Compound & Symmetry & Method & Excess of the smallest direct bandgap over the fundamental bandgap at the DD-r2SCANH level [eV] \\
\hline
Tl2CuVTe4 & Fddd & DD-r2SCANH with spin-orbit coupling & 0.18 \\